Calculated properties

At the LAK on r²SCAN geometries level, a Ga atom (neighbours O at 1.83, 1.85, 1.87 and 1.90 Å; nearest metal In at 3.11 Å; 2.25 Å from the defect) at interstitial H (charge +1; as a hydroxyl; nearest metals Ga at 2.2 Å, Ga at 2.4 Å, Zn at 2.5 Å, In at 3.0 Å and In at 3.0 Å) in amorphous In-Ga-Zn oxide (In:Ga:Zn = 3:2:1) (remark: such values missed their lab check; a learned potential made the glass) shows a gallium-71 quadrupolar coupling C_Q of -23.5 MHz and a quadrupole asymmetry parameter η of 0.27.

According to HSE06 on r²SCAN geometries, a Ga atom (bonded to 5 O; 2.55 Å from the defect) at interstitial H (charge -1; as a hydroxyl; nearest metals Ga at 2.3 Å, Ga at 2.5 Å, Ga at 2.5 Å, Ga at 2.6 Å and Ga at 2.7 Å) in amorphous InGaZnO_x (In/Ga/Zn molar ratio 1/4/1) (remark: such values missed their lab check; a learned potential made the glass; it may ionize in a larger cell; metals trap two of the electrons, and in HSE06 such forms are almost never as stable as charge +1) has a gallium-71 quadrupolar coupling C_Q of -11.2 MHz.

At the LAK on r²SCAN geometries level, a Ga atom (bonded to 4 O; 3.23 Å from the defect) at interstitial H (charge +1; as a hydroxyl; nearest metals Ga at 2.4 Å, Ga at 2.5 Å, In at 3.0 Å, Ga at 3.2 Å and Ga at 3.3 Å) in amorphous indium-gallium oxide (1:2 In:Ga) (remark: such values missed their lab check; a learned potential made the glass; includes a lasting rearrangement of the glass) shows a gallium-71 quadrupolar coupling C_Q of 17.0 MHz.

At the HSE06 on r²SCAN geometries level, a Ga atom (bonded to 4 O; 3.83 Å from the defect) at an O vacancy with one H 2.2 Å away (charge -1; as H on metal; the missing O was bonded to 2 Ga and 1 Zn; the metals nearest to the vacant site are Ga at 1.6 Å, Ga at 1.7 Å, Zn at 2.4 Å, Ga at 3.0 Å and Ga at 3.1 Å) in amorphous gallium-zinc oxide (5:1 Ga:Zn) (remark: such values missed their lab check; a learned potential made the glass; metals trap two of the electrons) shows a gallium-71 quadrupolar coupling C_Q of 16.9 MHz.

At the LAK on r²SCAN geometries level, a Ga atom (bonded to 4 O; 3.61 Å from the defect) at an O vacancy (charge +2; the missing O was bonded to 2 Ga and 1 Zn; nearest metals Ga at 2.0 Å, Ga at 2.1 Å, Zn at 2.5 Å, Ga at 3.3 Å and Ga at 3.4 Å) in amorphous gallium-zinc oxide (1:1 Ga:Zn) (remark: such values missed their lab check; a learned potential made the glass) shows a gallium-71 quadrupolar coupling C_Q of 22.4 MHz.

According to HSE06 on r²SCAN geometries, a Ga atom (bonded to 4 O; 2.61 Å from the defect) at interstitial H (charge -1; as a hydroxyl; nearest metals In at 2.5 Å, Ga at 2.6 Å, Ga at 2.6 Å, In at 3.0 Å and Ga at 3.2 Å) in amorphous indium-gallium oxide (1:5 In:Ga) (remark: such values missed their lab check; a learned potential made the glass; metals trap two of the electrons, and in HSE06 such forms are almost never as stable as charge +1) has a gallium-71 quadrupolar coupling C_Q of 25.7 MHz.

At the DFT (r2SCAN) level, a Ga atom (bonded to 4 O; 2.80 Å from the defect) at interstitial H (charge +1; as a hydroxyl; nearest metals Zn at 2.4 Å, Ga at 2.5 Å, Ga at 2.8 Å, Ga at 2.8 Å and Ga at 2.9 Å) in amorphous Ga-Zn oxide (Ga:Zn = 2:1) (remark: such values missed their lab check; a learned potential made the glass; includes a lasting rearrangement of the glass) shows a gallium-71 quadrupolar coupling C_Q of 17.5 MHz and a quadrupole asymmetry parameter η of 0.49.

At the DFT (r2SCAN) level, a Ga atom (bonded to 4 O; 3.43 Å from the defect) at interstitial H (charge +1; as a hydroxyl; nearest metals Ga at 2.4 Å, Ga at 2.7 Å, Ga at 2.7 Å, Ga at 3.4 Å and In at 3.5 Å) in amorphous InGaZnO_x (In/Ga/Zn molar ratio 2/3/1) (remark: such values missed their lab check; a learned potential made the glass) shows a gallium-71 quadrupolar coupling C_Q of 24.8 MHz and a quadrupole asymmetry parameter η of 0.31.

According to DFT (r2SCAN), a Ga atom (bonded to 5 O; to 4 O without the defect; 3.47 Å from the defect) at an O vacancy holding two H (charge +2; as one H on metal and a hydroxyl; the missing O was bonded to 1 Ga and 3 Zn; nearest metals Ga at 1.8 Å, Zn at 1.9 Å, Zn at 2.5 Å, Ga at 3.2 Å and Zn at 3.2 Å) in amorphous Ga-Zn oxide (Ga:Zn = 1:5) (remark: such values missed their lab check; a learned potential made the glass) has a gallium-71 quadrupolar coupling C_Q of 9.2 MHz and a quadrupole asymmetry parameter η of 0.47.

At the r²SCAN with semicore states level, a Ga atom (bonded to 4 O at 1.83 to 1.87 Å) in amorphous In-Ga oxide (In:Ga = 2:1) (defect-free, quenched sample 8) (remark: such values missed their lab check; a learned potential made the glass) shows a gallium-71 quadrupolar coupling C_Q of 16.0 MHz.

According to HSE06 on r²SCAN geometries, a Ga atom (bonded to 4 O; 3.88 Å from the defect) at interstitial H (charge +1; as a hydroxyl; nearest metals In at 2.7 Å, In at 2.7 Å, In at 2.8 Å, Ga at 3.0 Å and Ga at 3.4 Å) in amorphous In-Ga oxide (In:Ga = 1:1) (remark: such values missed their lab check; a learned potential made the glass) has a gallium-71 quadrupolar coupling C_Q of 13.2 MHz.

At the r²SCAN with semicore states level, a Ga atom (bonded to 4 O at 1.83 to 1.89 Å) in amorphous InGaZnO_x (In/Ga/Zn molar ratio 1/3/6) (defect-free, quenched sample 7) (remark: such values missed their lab check; a learned potential made the glass) shows a gallium-71 quadrupolar coupling C_Q of 8.9 MHz.